{"compound": "V2CoNiSi2", "space_group": "P-4m2, no. 115", "system": "biaxial ε_∥ = +1%, (001) plane", "method": "revTPSS", "remark": "doubtful", "DOS spin polarization near E_F [%]": 52.87}
{"compound": "Y2Co3RuGe4", "space_group": "P-4m2, no. 115", "method": "WC", "DOS spin polarization near E_F [%]": 22.49, "maximum atom-resolved spin moment [μ_B]": 0.437}